At the TASK on r2SCAN+rVV10 geometries level, an orthorhombic (Pca2_1) Hf$_{0.5}$Zr$_{0.5}$O$_2$(111) ferroelectric capacitor with Ru(0001) electrodes at zero bias (6 cation planes thick, ordered alloy, hcp Ru strained to fit the film, abrupt single-domain model, polarization counted from cubic fluorite, with 1/4 O removed for each outermost cation at its top interface) (remark: not checked against measurements; such voltages were far off in lab checks, mostly with the wrong sign) shows a built-in potential difference at zero D field (electron SBH, top minus bottom) of -0.15 V.
According to LDA on r2SCAN+rVV10 geometries, an orthorhombic (Pca2_1) Hf$_{0.5}$Zr$_{0.5}$O$_2$(001) ferroelectric capacitor with W(110) electrodes at zero bias (8 cation planes thick, ordered alloy, bcc W strained to fit the film, abrupt single-domain model, polarization counted from cubic fluorite, with Y in place of all the outermost cations and 1/2 O removed for each outermost cation at its top interface) (remark: not checked against measurements; such voltages were far off in lab checks, mostly with the wrong sign) has a built-in potential difference at zero D field (electron SBH, top minus bottom) of 0.12 V.